Computed values

[r2SCAN meta-GGA] hafnium gallium antimonide Hf6GaSb [Pm-3, No. 200]: net magnetic moment μ = 0.00 μB/atom
[r2SCAN meta-GGA] Mn-Fe-Ni compound MnFe2Ni9 [P-3m1, No. 164]: modulus of rigidity = 108 GPa, Young's modulus = 275 GPa
[optB86b-vdW] ordered In0.5Al0.5S [P3m1, No. 156]: formation energy per atom = -0.78 eV per atom
[r2SCAN+rVV10] CoMn2S3 [I-42d]: ρ_calc = 3.71 g cm⁻³, energy relative to competing phases = 12 meV per atom, cohesive energy per atom = 4.41 eV per atom